Calculated properties

C$_5$H$_5$Cl$_3$GaN [No. 14] by PET-MAD-S 1.6+D3(BJ) (machine-learned potential) -> formation energy -0.4 eV atom⁻¹
MgPb3SnTe5 [R3m] by PBEsol -> calculated E$_g$^dir 0.469 eV
Ag$_2$Li$_2$RhO$_4$ [No. 12] by PBEsol -> average Ag-site bond length (8 nearest neighbors) 2.619 Å
CuAlSeTe [No. 160] by r2SCAN+rVV10 -> density of states N(E) averaged over approximately E$_F$ ± 0.2 eV 0.190 states/eV per atom, mean carrier speed at the Fermi energy 3.303 10⁵ m/s
CuNbO3 [P21/c], +0.8% biaxial strain in the (100) plane by r2SCAN -> median optical excitation energy 3.274 eV, strain energy per atom 0.541 meV atom⁻¹, mean in-plane stress σ$_∥$ (positive = tensile) 1.129 GPa
Ti$_2$P$_2$O$_9$ [No. 14] by r2SCAN -> harmonic mean of the directional hole effective masses 6.266 m0
Pb$_3$Hg$_4$STe$_6$ [No. 160] by r2SCAN (remark: doubtful: the gap is so narrow that the bands may be inverted) -> electron band mass 0.09 m0
Al2GaP2As [I4mm] by MACE-MPA-0 (machine-learned potential) -> C$_{44}$ 37.43 GPa, Poisson's ratio (Voigt–Reuss–Hill average) 0.291, polycrystalline P-wave velocity 6.088 km s⁻¹, transverse sound velocity v$_t$ of the polycrystalline aggregate 3.303 km s⁻¹, θ$_D$^el 425.6 K